Calculated properties

## NbSe2, sheet, +1.2% biaxial strain in its plane
DFT-PBEsol results
N(E) within ~0.2 eV of EF: 0.884 states/eV per atom
strain-induced change in total energy: 3.364 meV per atom
average in-plane stress σ2D (+ tensile, − compressive): 1.455 N/m